Computed values

- Fe4Al3, (001) film, about 10 Å thick ({100} on the underlying cubic axes): PBEsol+SOC calculated band gap Eg 0.00 eV
- K4H3Cl [Cmmm], neutral hydrogen vacancy (site 1 of 2), 48 atoms per supercell: GW (G₀W₀@r2SCAN) calculated highest occupied to lowest unoccupied eigenvalue gap 2.872 eV
- TaSn [P213]: optB88-vdW cell volume per atom 20.7 Å^3/atom
- InAl2P3 [R3], Pb substituting for Al (site 1 of 2), 1 in 16: MS-B86bl (remark: doubtful: it includes the strain energy of another functional's geometry) substitutional energy 2.87 eV
- Ru8CoRhNi6 [Cm]: PET-OMat-S (machine-learned potential) K0 241 GPa
- MnCo4Ru [Amm2]: PBEsol (remark: doubtful) density of states N(E) averaged over approximately EF ± 0.4 eV 1.394 states/eV per atom, spin polarisation of the electronic states near the Fermi level -5.30 %, highest spin magnetic moment among all atomic sites 0.706 μ_B, excess enthalpy over a mechanical mixture of Amm2 MnRu5 and Amm2 MnCo5 28.87 meV per atom
- LaScP [I4/mmm]: r2SCAN-L (remark: doubtful: it includes the strain energy of another functional's geometry) enthalpy of formation -1.12 eV/atom
- Ba2TiMnSe6, (10-10)-oriented slab, around 12 angstroms thick, outermost selenium swapped out for tellurium: HSE06 total magnetic moment per atom 0.30 μB/atom